Computed values

Formula	Space group	System	Method	Remark	Result
CdAg2SiTe4	I-42m	-	DFT (PBEsol)	-	volume 30.6 Å³/atom
ordered Sn0.5Ge0.5Se2	C2	-1% axial strain in the [100] direction	DFT (PBEsol)	-	theoretical smallest direct gap 1.139 eV
TaTi2Mg	Cmmm	keeping the MgSc2Ta lattice	HSE12s	doubtful: it relaxed to a cell whose proportions differ from the given one's by over 8%	density of states within about 0.2 eV of the Fermi level 0.399 states/eV per atom; mean Fermi velocity 3.438 10⁵ m/s
Ra2TlTaO6	Fm-3m	-	DFT (PBEsol)	-	static dielectric constant 37.2